First-principles data

Formula & Space group & Theory & Result & expt. \\
\hline
CaAlCrO4 & P21/m, No. 11 & r2SCAN & D_calc 4.01 g/cm^3; decomposition energy (negative if stable) 19 meV/atom; cohesive energy per atom 5.94 eV atom⁻¹ & - \\
KCuTiSe2S & Cmcm, No. 63 & r2SCAN & D_calc 4.36 g/cm^3; decomposition energy (negative if stable) 27 meV/atom; cohesive energy per atom 4.09 eV atom⁻¹ & - \\
Y3O3(BO3) & Cmc21, No. 36 & r2SCAN & D_calc 4.93 g/cm^3; cohesive energy per atom 7.08 eV atom⁻¹ & - \\
Hg4SeS3 & Pmn21, No. 31 & r2SCAN+rVV10 & D_calc 7.68 g/cm^3; decomposition energy (negative if stable) 42 meV/atom; cohesive energy per atom 2.07 eV atom⁻¹; Fermi-level density of states 0.00 per eV per atom & - \\
Nb2OsAl3 & P63/mmc & LDA & D_calc 8.43 g/cm^3; decomposition energy (negative if stable) -2 meV/atom; Fermi-level density of states 0.54 per eV per atom & - \\
V4Re & I4/m, No. 87 & r2SCAN & D_calc 9.63 g/cm^3; decomposition energy (negative if stable) 13 meV/atom; cohesive energy per atom 5.49 eV atom⁻¹; Fermi-level density of states 1.09 per eV per atom & - \\
Ba32Y15CuO48F16 & Cm, No. 8 & r2SCAN & D_calc 5.51 g/cm^3 & - \\
CaHgC4 & Fmmm, No. 69 & r2SCAN+rVV10 & D_calc 5.66 g/cm^3; decomposition energy (negative if stable) 17 meV/atom; cohesive energy per atom 5.82 eV atom⁻¹; Fermi-level density of states 0.23 per eV per atom & - \\
TiBe3 & R-3m, No. 166 & r2SCAN+rVV10 & D_calc 3.05 g/cm^3; decomposition energy (negative if stable) -2 meV/atom; cohesive energy per atom 4.38 eV atom⁻¹; Fermi-level density of states 0.32 per eV per atom & density = 3.008 g/cm³ (X-ray density) \\
Na16Ce9O25(O2) & Cm & r2SCAN & D_calc 4.58 g/cm^3; cohesive energy per atom 5.13 eV atom⁻¹ & - \\
Re5B6 & P63/mmc, No. 194 & r2SCAN & D_calc 14.79 g/cm^3; decomposition energy (negative if stable) 28 meV/atom; cohesive energy per atom 7.17 eV atom⁻¹; Fermi-level density of states 0.21 per eV per atom & - \\
ScMoO5 & C2/c & r2SCAN+U & D_calc 3.24 g/cm^3 & - \\
CsSc3Te5 & C2/m, No. 12 & r2SCAN+rVV10 & D_calc 5.10 g/cm^3; decomposition energy (negative if stable) -8 meV/atom; cohesive energy per atom 4.38 eV atom⁻¹ & - \\
BaCuO2 & P42/mmc, No. 131 & r2SCAN+U & D_calc 6.41 g/cm^3; decomposition energy (negative if stable) 29 meV/atom & - \\
NbSe3Br & C2/m, No. 12 & r2SCAN+rVV10 & D_calc 5.07 g/cm^3; decomposition energy (negative if stable) 40 meV/atom; cohesive energy per atom 4.01 eV atom⁻¹ & - \\
Ba2Sc8In2Si2O3 & I4/mmm, No. 139 & r2SCAN & D_calc 4.67 g/cm^3; decomposition energy (negative if stable) 26 meV/atom; cohesive energy per atom 5.01 eV atom⁻¹; Fermi-level density of states 0.63 per eV per atom & - \\
HfW3Cl10 & C2/m & r2SCAN+rVV10 & D_calc 4.59 g/cm^3; decomposition energy (negative if stable) 13 meV/atom; cohesive energy per atom 4.57 eV atom⁻¹ & - \\
RhSn & P213 & r2SCAN & D_calc 10.75 g/cm^3; decomposition energy (negative if stable) 27 meV/atom; cohesive energy per atom 4.81 eV atom⁻¹; Fermi-level density of states 0.22 per eV per atom & - \\
NiPdSb2 & P-3m1 & r2SCAN+rVV10 & D_calc 9.09 g/cm^3; decomposition energy (negative if stable) 0 meV/atom; cohesive energy per atom 4.06 eV atom⁻¹; Fermi-level density of states 0.39 per eV per atom & - \\
Mo13Se25 & R3, No. 146 & r2SCAN & D_calc 6.38 g/cm^3; decomposition energy (negative if stable) 45 meV/atom; cohesive energy per atom 4.28 eV atom⁻¹ & - \\
Ca2HfTiO6 & P21/m, No. 11 & r2SCAN & D_calc 5.60 g/cm^3; decomposition energy (negative if stable) 20 meV/atom; cohesive energy per atom 6.76 eV atom⁻¹ & - \\
Co3CuGa4 & P4/mmm & r2SCAN+rVV10 & D_calc 9.06 g/cm^3; decomposition energy (negative if stable) 41 meV/atom; cohesive energy per atom 4.06 eV atom⁻¹; Fermi-level density of states 0.30 per eV per atom & - \\
Zn35OTe27S7 & P1 & HSEsol & D_calc 5.58 g/cm^3; decomposition energy (negative if stable) 49 meV/atom & - \\
Nb5Bi2 & I4/mmm, No. 139 & r2SCAN & D_calc 9.45 g/cm^3; decomposition energy (negative if stable) 27 meV/atom; cohesive energy per atom 5.27 eV atom⁻¹; Fermi-level density of states 0.74 per eV per atom & - \\